Computed values

compound & space group & method & result \\
\hline
AgZnGaSe$_3$ & Cm, #8 & derived from AMSET without the carriers' screening of phonons (r²SCAN's bands fitted to HSE06's, with spin-orbit coupling), and from the phonons' Boltzmann equation (r²SCAN) & peak n-type ZT at 600 K with the lattice thermal conductivity scaled from 300 K 0.274 \\
Zn$_3$BeS$_4$ & R3m, #160 & r²SCAN & maximum directional lattice thermal conductivity at 300 K from the Boltzmann transport equation with r2SCAN 19.16 W/(m K) \\